B3LYP run on KIn(TeO3)2 (Pnma), on the r2SCAN structure finished: calculated least direct gap = 4.55 eV